LAK with a full core hole on r2SCAN geometries gives an O atom (neighbours Ga at 1.89 Å (which has 5 O), Ga at 2.04 Å (5 O), Zn at 2.10 Å (4 O), In at 2.23 Å (6 O)) in non-crystalline InGaZnO4 formed by cooling at 3 kelvin per picosecond (no defects, quench #3, broadening = 1 eV, energy calibrated to expt. ZnO peak) (remark: such values missed their lab check; a learned potential made the glass) an oxygen K-edge XAS onset (0.25 Mb cross-section threshold) of 532.40 eV, a center of gravity of the O K-edge absorption from 528 to 548 eV of 538.64 eV, a location of the 1st of 2 maxima in the O K-edge absorption cross-section of 534.0 eV and an absorption peak position E_peak at the O K edge (peak 2 of 2) of 537.4 eV.